Calculated properties

We ran r2SCAN meta-GGA on Ba$_{6}$RhAg$_{2}$ (#14) and found that its mean Bader charge (Ba) is 0.82 e, its mean Bader charge (Rh) is -1.87 e and its mean Bader charge (Ag) is -1.54 e.

We ran r2SCAN meta-GGA on Mg6AgGa2 (C2/m) and found that its mean Bader charge (Mg) is 1.16 e, its mean Bader charge (Ag) is -1.73 e and its mean Bader charge (Ga) is -2.61 e.

We ran r2SCAN meta-GGA on K$_{2}$PaF$_{7}$ (#15) and found that its mean Bader charge (K) is 0.91 e, its mean Bader charge (Pa) is 3.31 e and its mean Bader charge (F) is -0.73 e.

We ran r²SCAN+rVV10 on Na₂CeAcTe₄ (P2/m) and found that its mean Bader charge (Na) is 0.86 e, its mean Bader charge (Ce) is 1.72 e, its mean Bader charge (Ac) is 1.90 e and its mean Bader charge (Te) is -1.33 e.

When ZrAs (Fm-3m) is calculated with r2SCAN meta-GGA, the mean Bader charge (Zr) is 1.67 e and the mean Bader charge (As) is -1.67 e.

We ran r²SCAN+rVV10 on C2H12ClNNa2O8P2 (P21/m) and found that its mean Bader charge (Na) is 0.89 e, its mean Bader charge (C) is -0.44 e, its mean Bader charge (P) is 3.65 e, its mean Bader charge (O) is -1.46 e, its mean Bader charge (N) is -1.16 e and its mean Bader charge (H) is 0.46 e.

When TiNiZnIn (#216) is calculated with r2SCAN meta-GGA, the mean Bader charge (Ti) is 1.25 e, the mean Bader charge (Ni) is -0.87 e, the mean Bader charge (Zn) is -0.37 e and the mean Bader charge (In) is -0.01 e.

We ran r2SCAN meta-GGA on Ba2Pd4AlSn (P-3m1) and found that its mean Bader charge (Ba) is 1.28 e, its mean Bader charge (Pd) is -0.98 e, its mean Bader charge (Al) is 1.19 e and its mean Bader charge (Sn) is 0.18 e.